{"formula": "hydroxylated monoclinic HfO₂(1̄11) slab with a terminal OH density of 2.3 nm⁻² and a bridging OH density of 2.3 nm⁻²", "case": "MoCl5 adsorbed on a full inhibitor layer of (dimethylamino)trimethylsilane (bound by SiMe3(NMe2) + H* → SiC3H9* + C2H7N; 3.1 per nm²), less one molecule per cell,, cell footprint 1.31 nm²", "xc": "transition-state theory on optB88-vdW//r²SCAN+rVV10", "remark": "not checked against measurements; the reference layer relaxed to a lower form; with estimated vibrations", "Arrhenius activation energy for molecular desorption (400 °C) [eV]": 1.13, "log10 of the rate constant for non-dissociative desorption in s⁻¹ at 250 °C": 8.2, "log10 of the rate constant for non-dissociative desorption in s⁻¹ at 400 °C": 10.7, "log10 of the rate constant for non-dissociative desorption in s⁻¹ at 550 °C": 12.2}